Task: estimate the r2SCAN meta-GGA result for the (110) surface plane of Al₂Cu₂Co (I4mm, tetragonal) (6.3 Å thin film).
Answer: net spin moment 0.26 μ_B/atom

Task: estimate the MACE-MPA-0 (machine-learned potential) result for ReFe₉Ge₈ (Cmmm, orthorhombic) (near pair).
Answer: defect–defect interaction energy (negative if attractive) -0.445 eV

Task: estimate the DFT (PBEsol) result for the (110) surface plane of ordered Mg₀.₅Zn₀.₅Sc (Fm3̄m, cubic) (7.3 Å thin film).
Answer: surface energy γ 1.23 J m⁻²

Task: estimate the revTPSS result for Bi substituting for Ti in SrTiF6 (Fm-3m) (1 in 4).
Answer: total spin magnetic moment of the cell 1 μB and highest spin magnetic moment among all atomic sites 0.240 μB